When an O atom (bonded to 2 Ga and 1 Zn; 3.40 Å from the defect) at interstitial H (charge -1; as a hydroxyl; nearest metals In at 2.5 Å, In at 2.7 Å, Ga at 2.9 Å, In at 3.0 Å and Ga at 3.0 Å) in InGaZnO4 in a low-density amorphous state at 5.53 g/cm³ is calculated with LAK on r2SCAN geometries (remark: such values missed their lab check; a learned potential made the glass; it may ionize in a larger cell; metals trap two of the electrons, and in HSE06 such forms are almost never as stable as charge +1), the quadrupole coupling C_Q of ¹⁷O is 4.69 MHz.